Computed values

compound & symmetry & functional & result \\
\hline
MnBPO₄(OH)₂ & P3₁21 & r2SCAN+U & shear modulus 42.4 GPa; Young's modulus 110 GPa; Poisson ratio 0.29; density 3.03 g/cm³; hydrostatic bulk modulus 88.7 GPa; universal anisotropy index 0.15 \\
CaY3 & P-6m2 & r2SCAN & unscreened plasma energy of free electrons 1.77 eV; least unscreened plasma energy over polarisations 0.92 eV; lowest plasmon 11.04 eV; plasmonic quality −ε1/ε2 at 633 nm 0.16; sunlight absorbed by an opaque piece 45 %; daylight through a 10 nm film 27 % \\
NaV₂O₄ & Pmc2₁ & r2SCAN+U shifted to the HSE06 gap & refractive index at 589 nm (along a) 2.88; refractive index at 589 nm (along b) 2.22; refractive index at 589 nm (along c) 2.60 \\
W₄PCl₁₁ & P1 & r2SCAN+U+rVV10 & elastic constant (C24) 1.6 GPa; elastic constant (C25) -0.8 GPa; elastic constant (C26) -5.3 GPa; elastic constant (C34) 1.0 GPa; elastic constant (C35) -0.1 GPa; elastic constant (C36) -4.8 GPa \\
Cs₂BaP₂O₇ & P2₁/c & r2SCAN & nearest neighbours (P–O) 1.52 Å; nearest neighbours (Ba–O) 2.64 Å; nearest neighbours (Cs–O) 3.09 Å \\
HfGaSi & Cmcm & r2SCAN & states at Fermi level with spin-orbit coupling 0.36 per eV per atom \\
CaIrGeSi₂ & I4mm & r2SCAN & formation energy -0.63 eV per atom \\
Ta₆Fe₅Rh & Immm & r2SCAN & formation energy -0.11 eV per atom \\